- Ti3Mn3InSb [Amm2], (001)-plane biaxial strain: +1.6%: AM05 (remark: doubtful) net moment 0.59 μB/atom